Simulation summary

Calculations on HgBr2 (Cmc21) (at 4.5 GPa) with optB88-vdW yield a lowest optical phonon at the zone centre (negative if imaginary) of 33.83 cm⁻¹.

Calculations on ordered ReS1.5Se0.5 (R3m) with r²SCAN+D3(BJ) yield a density of states within about 0.4 eV of the Fermi level of 0.788 states/eV per atom.

Calculations on manganese niobium oxide (MnNb2O6) (P42/mnm) with hybrid DFT (HSE06) yield a largest spin moment on one atom of 4.384 μB.

With BLYP, we obtain for hexagonal Ni3Sn (+3% uniaxial strain along [11-20]) a density of states within about 0.2 eV of the Fermi level of 0.628 states/eV per atom.

Calculations on SiNH6F (R3m) (at 2 GPa) with PBEsol+D3 yield a computed band gap of 4.7 eV.

Calculations on CoNi2Sn3 intermetallic (P-3m1) (on the lattice of CoNi2Al3) with DFT-PBEsol yield an elastic constant C33 of 629.8 GPa, an elastic constant C44 of 89.45 GPa, a Poisson's ratio (Hill average) of 0.395, a longitudinal speed of sound in a polycrystal of 6.767 km/s, a transverse speed of sound in a polycrystal of 2.815 km/s and an elastic Debye temperature of 419.0 K.

With DFT (r2SCAN), we obtain for Hf2N2Se (P63/mmc) (+1.6% biaxial strain in the (0001) plane, other dimensions held) a computed band gap of 0.9 eV.

Calculations on Ca5Tl4Sn intermetallic (P4/mmm) with DFT-PBEsol yield a formation energy of -0.5 eV per atom.

With PBEsol+SOC, we obtain for gadolinium yttrium oxide (GdYO4) (Cm) a net magnetic moment of 1.2 μB per atom.

Calculations on Al2Si4Se11 (P-1) with SevenNet-l3i5+D3(BJ) (machine-learned potential) yield a lowest optical phonon at the zone centre (negative if imaginary) of -73.80 cm⁻¹.

With DFT (r2SCAN), we obtain for La2AsBi (P4/mmm) an elastic constant C33 of 138.6 GPa, an elastic constant C44 of 25.40 GPa, a Poisson's ratio (Hill average) of 0.247, a longitudinal speed of sound in a polycrystal of 3.922 km/s, a transverse speed of sound in a polycrystal of 2.274 km/s and an elastic Debye temperature of 233.3 K.

With PET-OMAD-S (machine-learned potential), we obtain for Ca2Pd3AgGa4 intermetallic (P-4m2) (-0.5% biaxial strain in the (001) plane) a volume of 19 Å³ per atom.

Experimentally, Al (Fm-3m) has a shear modulus of 26 GPa (typical value), a Young's modulus of 70 GPa (bulk) and a Poisson's ratio of 0.35 (fcc). Calculations on Al (Fm-3m) with DFT-PBEsol yield a density of states within about 0.2 eV of the Fermi level of 0.409 states/eV per atom, a mean Fermi velocity of 14.24 10⁵ m/s, a shear modulus (Hill average) of 31.02 GPa, a Young's modulus (Hill average) of 82.75 GPa, an energy relative to the Pm-3n structure of -78.68 meV/atom and a Poisson's ratio (Hill average) of 0.334.

Calculations on AgCu3 intermetallic (C2/m) (-1.2% biaxial strain in the (001) plane) with DFT (r2SCAN) yield a lattice constant a of 8.598 Å, a lattice constant b of 2.641 Å, a lattice constant c of 4.633 Å, a density of 9.575 g/cm³, a mean distance to the nearest neighbour of 2.564 Å and a shortest distance from Ag to its first shell of neighbours of 2.623 Å.

Calculations on CoNi2InSb (P-6m2) (-0.75% uniaxial strain along [1-100]) with DFT-PBEsol yield a volume of 15 Å³ per atom.

With PET-OMAD-S (machine-learned potential), we obtain for yttrium iridium telluride (Y4IrTe3) (Cmmm) (P2/m order) a volume of 27 Å³ per atom.

Calculations on Ca4BiTe2Br (P2) with DFT-PBEsol yield a hole mass (harmonic mean over directions) of 0.428 m_e and an energy relative to the I4/mmm order of 8.299 meV/atom.

With rMS-RPBEl, we obtain for mercury magnesium oxide (Hg2MgO3) (Cmc21) a formation energy of -0.8 eV per atom.

Calculations on hafnium zirconium oxide (Hf5ZrO3) (R3) with DFT (LDA) yield a density of states within about 0.2 eV of the Fermi level of 0.255 states/eV per atom.

With vdW-DF2, we obtain for PtCu5 intermetallic (P2/m) a bulk modulus of 113 GPa.

With DFT-PBEsol, we obtain for BAl3N2As2 (Cmm2) a formation energy of -0.4 eV per atom.

Calculations on Cd3SbI3 (Pm) with hybrid DFT (HSE06) yield a computed smallest direct gap of 1.521 eV.

With EAM (force field), we obtain for PtPd6Ag (P4/mmm) a shear modulus (Hill average) of 50.62 GPa, a Young's modulus (Hill average) of 139.2 GPa, an elastic constant C11 of 228.1 GPa, an elastic constant C12 of 167.9 GPa, an elastic constant C13 of 163.9 GPa and an elastic constant C33 of 222.1 GPa.

Calculations on hafnium vanadium oxide (HfVO4) (C2/m) (+1.6% biaxial strain in the (001) plane) with DFT-PBEsol yield a largest spin moment on one atom of 0.972 μB, an energy relative to the unstrained cell of 5.955 meV/atom and a mean in-plane stress, positive in tension of 4.852 GPa.

With DFT (r2SCAN), we obtain for TiSiGe (P2/c) (-1.5% biaxial strain in the (010) plane) a volume of 15 Å³ per atom.

Calculations on CuHf intermetallic (Pm-3m) with SevenNet-l3i5 (machine-learned potential) yield a bulk modulus of 135 GPa.

With DFT-PBEsol, we obtain for nickel aluminum sulfide (NiAl2S4) (C2/m) an elastic Debye temperature of 461.5 K.

Calculations on Ge2SeTe (Pmn21) with evGW0@r²SCAN yield a computed smallest direct gap of 1.019 eV.

With r²SCAN+D3(BJ), we obtain for C6H10N2O4 (Ibam) (at 3 GPa) a computed smallest direct gap of 1.662 eV.

Calculations on Y2AsPO6 (R3m) with DFT (r2SCAN) yield a computed smallest direct gap of 3.963 eV.

With TM, we obtain for KMg4Bi3 intermetallic (P4/mmm) (remark: doubtful: the gap is so narrow that the bands may be inverted) a mean electron effective mass of 0.39 electron masses.

Calculations on Hf2GeSiO8 (P-4m2) with DFT-PBEsol yield a lowest optical phonon at the zone centre (negative if imaginary) of 54.27 cm⁻¹, a mean electronic relative permittivity of 4.046, a long-wavelength refractive index (mean over directions) of 2.012 and a birefringence (extraordinary less ordinary index) of 0.026.